DFT results

compound, space group, expt., functional, refractive index in PBEsol, birefringence in PBEsol
RbHgScSe3, "Cmcm, #63", -, "PBEsol, on the structure from r²SCAN+rVV10, of the electrons alone", 2.729, 0.796
K2GeAs2, "Ibam, #72", -, "PBEsol, on the structure from r²SCAN+rVV10, of the electrons alone, at long wavelengths", 2.688, 0.720
CaO2, "I4/mmm, #139", "refractive index 1.895 (tetragonal, at 589 nm)", "PBEsol, on the structure from HSE06, of the electrons alone, at long wavelengths", 1.847, 0.005
CsPb2S2F, "Cm, #8", -, "PBEsol, on the structure from r²SCAN, of the electrons alone, at long wavelengths", 2.914, 1.223